{"compound": "Au2AgZn", "space_group": "P4/mmm", "system": "at 4 GPa", "method": "DFT-PBEsol", "lowest optical phonon at the zone centre (negative if imaginary) [cm⁻¹]": 68.57}
{"compound": "trigonal OsLiF6", "space_group": "P312", "method": "DD-PBE0", "calculated band gap [eV]": 6.12}
{"compound": "YbOCl", "space_group": "R-3m", "system": "at 6 GPa", "method": "LDA (VWN)", "density of states within about 0.2 eV of the Fermi level [states/eV per atom]": 3.611}
{"compound": "orthorhombic Co2Mo", "space_group": "Cmcm", "method": "r²SCAN+rVV10", "remark": "doubtful: a missing or small moment may come from starting with too little spin, or none", "formation energy [eV per atom]": 0.21}